First-principles data

Crystal & Symmetry & Method & Theoretical onset above band gap [eV] & Onset of direct absorption at 10 per μm [eV] & Direct absorption at 589 nm [per μm] & Efficiency of an ideal solar cell 0.5 μm thick by direct absorption [%] \\
\hline
BaZn2As2 & P-3m1 & r2SCAN shifted to the HSE06 gap & 0.61 & 2.18 & 7.7 & 18.7 \\